Simulation summary

PET-OMat-S (machine-learned potential) gives Sc5Pt4Ga [P4/mmm, No. 123] a G_Hill of 40.84 GPa, an isotropic Young's modulus in the Voigt–Reuss–Hill (VRH) scheme of 109.8 GPa, an elastic modulus C11 of 161.7 GPa, an elastic modulus C12 of 102.0 GPa, an elastic modulus C13 of 99.48 GPa and an elastic modulus C33 of 138.3 GPa.
PBEsol gives Nb5Ga3C [P6_3/mcm, No. 193] an average DOS within approximately ±0.4 eV of the Fermi level of 0.442 states/eV per atom.
PET-OMAD-S (machine-learned potential) gives ordered Hg0.75Zn0.25S0.25Te0.25Se0.5 [Amm2, No. 38] an atomic volume of 27.6 A^3/atom.
r²SCAN+SOC predicts that InAl4Sb2As3 [I-4m2] has a direction-averaged hole mass m_h (harmonic mean) of 0.183 m_e.
r2SCAN predicts that SrPdNiGa5 [Imm2, No. 44] has a calculated band gap E_g of 0.00 eV.
PBEsol predicts that AuScTe2 [I-42d] has a m_e* of 0.64 m_e.
PET-OMat-S (machine-learned potential) gives BaYCu2Si2 [P-3m1, No. 164] an atomic volume of 21.7 A^3/atom.
HSE06 gives Ge5Si3 [P-4m2] (remark: doubtful: it includes the strain energy of another functional's geometry) an E_form of 0.01 eV atom⁻¹.
r2SCAN predicts that CdCr2Te4 [Fd-3m, No. 227] (remark: doubtful: it includes the strain energy of another functional's geometry) has an E_form of -0.48 eV atom⁻¹.
r2SCAN gives Cu6Pd2BiSb [P-6m2] an E_form of 0.23 eV atom⁻¹.
revPBE0 predicts that CdMnSSe [Pmm2, No. 25] (spin-polarized, FM) has a net magnetization of 1.25 μB/atom.
r2SCAN predicts that RhCo3C [Pm-3m, No. 221] (remark: doubtful) has an E_form of 0.20 eV atom⁻¹.
HSE06 predicts that FeSeO [P21/c] has a distance from oxygen to the closest atom in its first coordination shell of 1.845 angstrom and a longest O–X distance (X = first-shell neighbor) of 2.142 angstrom.
r2SCAN gives alpha-CaH2 a total energy with respect to the rutile-type structure of -123.3 meV atom⁻¹.
vdW-DF-C09 gives LaAsS [Pnma, No. 62] (remark: doubtful: it includes the strain energy of another functional's geometry) an E_form of -1.88 eV atom⁻¹.
MN12-SX gives ordered Cs0.5K0.5O4Br0.5Cl0.5 [R3m, No. 160] a calculated minimum direct band gap of 6.190 eV and a median optical excitation energy of 14.43 eV.
HSE06+D3 gives C6H4F8N2O6 [P-1, No. 2] a calculated band gap E_g of 6.34 eV.
rVV10 gives C14H10 [P21] (at 1.5 GPa) a wavenumber of the lowest-lying optical phonon at the Brillouin zone centre (negative if imaginary) of 44.26 cm-1.
PBEsol gives Ce2Au2O2TeS [Imma, No. 74] an atomic volume of 19.1 A^3/atom.
PBEsol predicts that CrMoMn2Rh12 [I4/mmm, No. 139] has a net magnetization of 0.42 μB/atom.
PBEsol predicts that AuZn2 [Immm, No. 71] (fixed AuAg2 cell) has an average DOS within approximately ±0.2 eV of the Fermi level of 0.274 states/eV per atom.
HSE06 gives WC-type MoN a calculated band gap E_g of 0.00 eV. In experiments on MoN (phase not stated), the band gap is 0 eV (a metal, no gap).
PET-OMAD-S (machine-learned potential) predicts that ordered Sc0.4In0.2Ga0.4N [I4mm, No. 107] has an atomic volume of 10.8 A^3/atom.
r²SCAN+rVV10 predicts that Cr3Sn [Pm-3n] has an average DOS within approximately ±0.2 eV of the Fermi level of 0.922 states/eV per atom.